| Crystal | Space group | Functional | Remark | Calculated band gap [eV] | lab value |
|---|---|---|---|---|---|
| CaGdAlO4 | Cmcm | HSE06 | - | 4.9 | CaGdAlO4 (I4/mmm): band gap = 4.5 eV (single crystal) |
| WTeSe | P63mc | HSE06 | - | 1.3 | - |
| MnFe3Ga | P21/m | r²SCAN | - | 0.0 | - |
| GaSiTe | R-3m | DD-r2SCANH with spin-orbit coupling | - | 1.2 | - |
| Na2Ta7Nb2C9 | I4/mmm | revTPSS | - | 0.0 | - |
| Ca4Ge2S3 | P6_3/mmc | HSE06 | - | 1.2 | - |
| GaRbPo2 | C2/c | HSE06 | - | 1.8 | - |
| VLi2KTe4 | I-42m | HSE06 | - | 1.1 | - |
| PtEr6Cl10 | P-1 | HSE06 | 4f levels left out | 1.2 | - |
| Hg2TiTe4 | I-4 | HSE06 | - | 0.8 | - |
| NaBa6NbB6O18 | R-3 | HSE06 | - | 4.4 | - |
| Hf2ON2 | Ibca | HSE06 | - | 3.1 | - |
| TiZnN2 | P2_1 | HSE06 | - | 3.0 | - |
| GaCsH3 | P-3m1 | r²SCAN | - | 2.7 | - |
| CuLa3O | Cmcm | r²SCAN | - | 0.0 | - |
| kesterite SnCdAg2S4 | - | HSE06 | - | 1.5 | - |
| ZnTe | - | DD-RSH-CAM with spin-orbit coupling | - | 2.5 | band gap = 2.25 eV (zinc blende) |
| TaTlF6 | R-3 | HSE06 | - | 6.3 | - |
| Sr7CuBi2 | Cmc21 | r2SCAN+rVV10 | - | 0.0 | - |
| Ga4Mg7PbAg4Se16 | P1 | HSEsol | - | 1.6 | - |
| Th3LaCN3 | Pm-3m | HSE06 | - | 0.0 | - |
| AlAgLiBS4 | I-4 | HSE06 | - | 3.4 | - |
| W4PdS8 | P6_3mc | HSE06 | - | 1.1 | - |
| Ac3GeTe2I | I4_122 | HSE06 | - | 0.8 | - |
| Ge5Te4S | Imm2 | r2SCAN+rVV10 | - | 0.3 | - |
| Al2Mg6O9 | P-31m | HSE06 | - | 6.7 | - |
| Bi3Ba2SbO12 | P-31m | HSE06 | - | 3.0 | - |
| TaLaO4 | P2/c | HSE06 | - | 5.5 | - |
| V2AgO6 | P-1 | r2SCANh | - | 1.4 | - |
| AgBaLiTe2 | I-4m2 | r2SCAN+rVV10 | - | 1.1 | - |
| In2Si2O7 | C2/m | HSE06 | - | 4.7 | - |
| AlCs6Sb3 | P2_1/m | G0W0 with spin-orbit coupling | - | 1.6 | - |